hexagonal yttrium fluoroselenide (YSeF) (P6<sub>3</sub>/mmc, No. 194), (11-20) surface, 3.9 Å film | DFT-PBEsol | calculated bandgap 1.39 eV